Calculated properties

The reaction C4H11O3Si* + H* → C4H10 + H2O3Si* at a full inhibitor layer of butyltrihydroxysilane (bound by Si(nBu)(OH)3 → SiC4H11O3* + H*; 2.8 per nm²) on SiOCH, modeled as methylated amorphous SiO2 with 2.8 Si-CH3 and 1.4 OH per nm² (1.45 nm² surface unit cell) was studied in r2SCAN+rVV10 (remark: one patch of a glass that a learned potential made; the slab may have a lower form), where its partial charge of the reacting O atom at the transition state from Bader analysis equals -1.57 e, its partial charge of the reacting H atom at the transition state from Bader analysis equals 0.47 e, its partial charge of the reacting Si atom at the transition state from Bader analysis equals 3.26 e and its partial charge of the reacting C atom at the transition state from Bader analysis equals -0.65 e.